Computed values

Meep, on r²SCAN predicts that Ba2ZnTeO6 (Fm-3m) (gap: own, wavelength: 747, pitch: 336, height: 374) has an efficiency of one zone of a flat lens at a wavelength of 747 nm of 34.9 %.